Simulation summary

- atomic Cl adlayer on Cu(111), in-plane cell area 0.9 nm²: optB88-vdW//rev-vdW-DF2 average formation energy per adsorbate at a coverage of 8.9 nm⁻², relative to gas-phase Cl2 -1.78 eV, average formation energy per adsorbate at a coverage of 10.0 nm⁻², relative to gas-phase Cl2 -1.62 eV, average formation energy per adsorbate at a coverage of 12.2 nm⁻², relative to gas-phase Cl2 -1.00 eV